Calculated properties

formula, case, theory, remark, result
the gas-phase dissociation MoS2 → MoS + S, -, PBE0-D3(BJ)//ωB97X-D3(BJ), not checked against measurements, energy required to break the bond at T = 0 K 4.52 eV
hexagonal gallium(III) nitride, "ruthenium replacing gallium, spin state with total moment 1 μB for defect charge 0 and 2 μB for defect charge -1, metastable form of the defect at charge -1", r²SCAN, one charge would lose its carrier to a band; this method missed its lab check, (0/−) CTL above the VBM 2.59 eV; (0/−) CTL below the CBM -0.22 eV
orthorhombic dinickel germanide, "r2SCAN cell and atomic positions, with c > a > b", r2SCAN + spin-orbit coupling, -, average Fermi velocity 4.28 ×10⁵ m/s
one Re adatom on a free-standing one-layer h-BN sheet with a single B vacancy whose 3 rim atoms are O in place of the host atoms, -, rev-vdW-DF2 on r2SCAN+rVV10 geometries, the same calculation in r2SCAN+rVV10 missed its lab check; the top is a crossing of two electronic states; a second code binds it more weakly, "energy at the top of the pass-through barrier, relative to the atom far from the sheet 1.27 eV"